Simulation summary

At the r²SCAN level, AgMnPd₃ [No. 11] shows a ρ × λ (worst axis) of 20.5 ×10⁻¹⁶ Ω m².

At the r²SCAN level, Mg₇Sn₅ [No. 12] shows a ρ × λ (worst axis) of 115 ×10⁻¹⁶ Ω m².

At the r²SCAN+rVV10 level, Se₂SnY₄ [No. 63] shows a ρ × λ (worst axis) of 55.9 ×10⁻¹⁶ Ω m² and a current spin polarization of 13 %.

At the r²SCAN level, Mg5Zn4Al4 [I4/m] shows a ρ × λ (worst axis) of 12.7 ×10⁻¹⁶ Ω m².